Density: calculated and measured

Te2SO7 (Pmn21): calculated: r²SCAN+D4 4.61 g/cm³; DFT (PBE) 4.23 g/cm³; r²SCAN+rVV10 4.65 g/cm³; r2SCAN meta-GGA 4.48 g/cm³; HSE06+D3 4.69 g/cm³ | lab: 4.61 g/cm³ (calculated from X-ray cell)
Fe(OH)2 (P-3m1): calculated: DFT (PBE) 3.46 g/cm³; HSE06+D3 3.67 g/cm³; r²SCAN+rVV10 3.69 g/cm³; r²SCAN+U+rVV10 3.62 g/cm³; r2SCAN meta-GGA 3.6 g/cm³; rev-vdW-DF2 3.72 g/cm³; rVV10 3.579 g/cm³ | lab: 3.4 g/cm³ (C6 type)
Pu2O2S (P-3m1): calculated: DFT (PBEsol) 11.14 g/cm³; r2SCAN meta-GGA 10.18 g/cm³ | lab: 9.95 g/cm³ (X-ray)
MoAlB MAB phase: calculated: DFT (PBE) 6.32 g/cm³; r²SCAN+rVV10 6.43 g/cm³; DFT (PBEsol) 6.447 g/cm³; r2SCAN meta-GGA 6.41 g/cm³ | lab: 6.373 g/cm³